Calculated properties

| Crystal | Space group | Functional | Result |
|---|---|---|---|
| Pt5PdTe12 | C2/m | r2SCAN+D3(BJ) | density 9.293 g/cm³; mean distance to the nearest neighbour 2.687 Å; lattice constant a 6.916 Å; lattice constant b 11.99 Å; lattice constant c 11.49 Å; β of the conventional cell 101.5 ° |
| monoclinic GaHg2AgSeS3 | #8 | r2SCAN meta-GGA | density 6.370 g/cm³; mean distance to the nearest neighbour 2.404 Å; lattice constant a 8.369 Å; lattice constant b 8.326 Å; lattice constant c 6.991 Å; β of the conventional cell 126.2 ° |
| triclinic Cd4Si3GeP4As4 | #1 | HSE06 hybrid DFT | density 4.678 g/cm³; mean distance to the nearest neighbour 2.364 Å; lattice constant a 6.782 Å; lattice constant b 6.787 Å; lattice constant c 8.236 Å; mean distance from Si to its 4 nearest neighbours 2.310 Å |
| tetragonal In6Te2SeS12 | #87 | HSE06 hybrid DFT | density 4.195 g/cm³; mean distance to the nearest neighbour 2.509 Å; lattice constant a 7.389 Å; lattice constant c 20.42 Å; mean distance from Te to its 4 nearest neighbours 2.677 Å; mean distance from Se to its 4 nearest neighbours 2.532 Å |
| cubic Ir6ZrHfB | #216 | r2SCAN meta-GGA | density 18.14 g/cm³; mean distance to the nearest neighbour 2.252 Å; lattice constant a 8.067 Å; mean distance from Zr to its 12 nearest neighbours 2.853 Å; mean distance from Hf to its 12 nearest neighbours 2.853 Å |
| orthorhombic Pt4SeS3O16 | #44 | HSE06 hybrid DFT | density 7.174 g/cm³; mean distance to the nearest neighbour 1.771 Å; lattice constant a 6.441 Å; lattice constant b 12.55 Å; lattice constant c 6.937 Å; mean distance from Se to its 2 nearest neighbours 1.678 Å |
| monoclinic Cd4Mg2S2Te3Se | #5 | r2SCAN meta-GGA | density 5.842 g/cm³; mean distance to the nearest neighbour 2.731 Å; lattice constant a 7.032 Å; lattice constant b 12.44 Å; lattice constant c 7.044 Å; β of the conventional cell 109.1 ° |
| rhombohedral Ta2LiKO6 | #146 | DFT (PBEsol) | density 6.795 g/cm³; mean distance to the nearest neighbour 2.018 Å; lattice constant a 5.542 Å; lattice constant c 13.89 Å; mean distance from Li to its 6 nearest neighbours 2.366 Å; mean distance from K to its 6 nearest neighbours 2.696 Å |